Computed values

| compound | space group | system | functional | volume per atom [Å³ per atom] |
|---|---|---|---|---|
| Hf1 O4 Sn1 | P4̄m2 | - | PBE | 11.8 |
| ordered Sn₀.₅Ge₀.₂₅Si₀.₂₅ | P3m1 | (0001) plane strained biaxially by +0.75% | PBEsol | 28.0 |